First-principles data

a free-standing (111) film of 8 cation layers cut from polar orthorhombic (Pca21) HfO2, polar axis c, with 1 × (OH⁻ added on the positive face and H⁺ added on the negative face) per 45 Å² cell by r2SCAN+rVV10 (remark: not checked against measurements) => ⟨q_Bader⟩ of cations in cation layer 1 (numbered from the surface that P points to) 2.65 e, ⟨q_Bader⟩ of cations in cation layer 2 (numbered from the surface that P points to) 2.66 e, ⟨q_Bader⟩ of cations in cation layer 3 (numbered from the surface that P points to) 2.67 e, ⟨q_Bader⟩ of cations in cation layer 4 (numbered from the surface that P points to) 2.66 e, ⟨q_Bader⟩ of cations in cation layer 5 (numbered from the surface that P points to) 2.66 e, ⟨q_Bader⟩ of cations in cation layer 6 (numbered from the surface that P points to) 2.66 e
isolated slab with 6 metal-atom layers built from bulk ferroelectric Pca21 ZrO2 in the (100) orientation, polar c axis, coverage of 1 NH3 per 26 Å² on each face by r2SCAN+rVV10 (remark: not checked against measurements) => mean cation q_Bader (cation layer 1 from the surface, two-face average) 2.62 e, mean cation q_Bader (cation layer 2 from the surface, two-face average) 2.68 e, mean cation q_Bader (cation layer 3 from the surface, two-face average) 2.68 e